Calculated properties

crystal & method & remark & result \\
\hline
Pd_Si defect in the topmost plane of the Si-terminated (101̄2) surface of TaSi₂ & r2SCAN+rVV10 on rescaled rev-vdW-DF2 geometries & the same calculation in rev-vdW-DF2 missed its lab check on pure metals & ΔE_sub (Pd from Pd(s), Si to Si(s)) 1.18 eV; energy of segregation from the corresponding site 4.2 Å deep to this site (negative if favorable) -0.18 eV \\
Ru_Mo in MoSi₂(110) (tetragonal, Mo/Si termination, site depth 2.3 Å) & r2SCAN+rVV10 on rescaled rev-vdW-DF2 geometries & the same calculation in rev-vdW-DF2 missed its lab check on pure metals & ΔE_sub (Ru from Ru(s), Mo to Mo(s)) 0.16 eV; energy of segregation from the corresponding site 4.6 Å deep to this site (negative if favorable) -0.25 eV \\